We ran HSE06 on a C dangling bond (backed by three Si) with added O near the interface of SiO2 on the polar faces of 4H-SiC (0.9 Å into the 4H-SiC from interface 2, the C face, (000-1), of 4H-SiC against SiO2) (remark: one site in one model; the passivant also bonds to other atoms) and found that its total spin magnetisation in charge state -1 is 0.00 Bohr magnetons, its length of the shortest bond formed by the O atom, with C, charge state -1 is 1.422 angstrom and its IAO charge of the O atom, charge state -1 is -0.69 e. When near-interfacial V_O defect with one F atom added, a-Al2O3 on a-SiO2 (2.1 Å deep in a-Al2O3, measured from interface 1) is calculated with HSE06 (remark: one site in one model), the total spin magnetisation in charge state 0 is 1 Bohr magnetons, the length of the shortest bond formed by the F atom, with Al, charge state 0 is 1.832 angstrom, the IAO charge of the F atom, charge state 0 is -0.51 e and the maximum Hirshfeld spin moment on a single atom (Al), charge state 0 is 0.39 Bohr magnetons.